{"formula": "rhombohedral Sb2S2Se", "sg": "No. 166", "xc": "rev-vdW-DF2", "reciprocal of the direction-averaged inverse hole effective mass [mₑ]": 0.352, "Hill-averaged shear modulus G_H [GPa]": 23.48, "Hill-averaged Young's modulus [GPa]": 58.08, "elastic stiffness constant C11 [GPa]": 91.16, "elastic stiffness constant C12 [GPa]": 28.33}
{"formula": "ZrTiTe4", "sg": "C2/m", "case": "at 1 GPa", "xc": "rVV10", "calculated energy band gap [eV]": 0.00}
{"formula": "tetragonal LaPtGaN", "sg": "No. 129", "xc": "optB88-vdW", "D(E) averaged from about 0.2 eV below to about 0.2 eV above E_F [states/eV per atom]": 0.316}
{"formula": "HfPdCu4", "sg": "F-43m", "xc": "r2SCAN", "remark": "without LO-TO splitting", "ω_max(Γ) [1/cm]": 352}